First-principles data

Compound, Symmetry, System, Functional, Remark, Result
ordered InSn0.5Ge0.5Te2, "P2/m, no. 10", -, MACE-MPA-0 (machine-learned potential), -, polycrystalline shear modulus in the Voigt-Reuss-Hill approximation 17.59 GPa; aggregate Young's modulus Y (VRH) 46.02 GPa; Poisson's ratio νH in the Hill approximation 0.308; longitudinal wave speed cL in a polycrystal 3.162 km s⁻¹; transverse sound velocity vt of the polycrystalline aggregate 1.665 km s⁻¹; Debye temperature from elastic wave velocities 177.5 K
Bi2O2Se (bismuth oxyselenide), "I4/mmm, no. 139", under an applied pressure of 10 GPa, GGA-PBEsol, without LO-TO splitting, highest Γ-point phonon frequency 480 cm-1